Formula & Symmetry & System & Theory & Remark & Result \\
\hline
B3 AlAs & - & H_i-Te_As pair, charge 0, atom: Te with 4 Al at 2.66 to 3.13 Å, part of the defect & HSE06 ΔSCF on r2SCAN geometries & such values missed their lab check, which had only other elements; one k-point can split like atoms by about 0.3 eV & Te 3d binding energy minus that of tellurium substituting for arsenic in charge state +1 -0.72 eV \\
diamond cubic Si & Fd-3m & Te_Si-Sn_Si pair, charge 0, atom: Te with 3 Si at 2.63 to 2.66 Å and 1 Sn at 2.85 Å, part of the defect & HSE06 ΔSCF on r2SCAN geometries & such values missed their lab check, which had only other elements; one k-point can split like atoms by about 0.3 eV; less sure, as charge may have moved towards the hole & Te 3d binding energy minus that of tellurium substituting for silicon in charge state +2 -1.42 eV \\
cubic GaP & - & V_P-Te_P pair, charge +2, atom: Te with 4 Ga at 2.63 to 2.82 Å, part of the defect & PBEsol ΔSCF on r2SCAN geometries & such values missed their lab check, which had only other elements; one k-point can split like atoms by about 0.3 eV & Te 3d binding energy minus that of tellurium substituting for phosphorus in charge state +1 0.12 eV \\
zinc-blende CdTe & F-43m & V_Cd-V_Cd pair, charge -2, atom: Te with 3 Cd at 2.77 to 2.80 Å, 2.6 Å from the defect & r2SCAN ΔSCF & such values missed their lab check, which had only other elements & E_B(Te 3d) − E_B(Te 3d, perfect crystal) -1.04 eV; Te 3d initial-state CLS vs. defect-free bulk -1.05 eV; final-state contribution to the Te 3d core-level shift relative to the perfect crystal 0.01 eV \\